First-principles data

perovskite CaTiO3 with 6 Ba for Ca and 6 Zr for Ti in 8 formula units (one quasi-random cell, stress-free) was studied in PBEsol (remark: not checked against measurements; the perovskite cell's tilts and polarity may come from its cation order), where its E_form from 0.25 perovskite-type CaTiO3 and 0.75 perovskite-type BaZrO3 equals 188.4 meV per formula unit.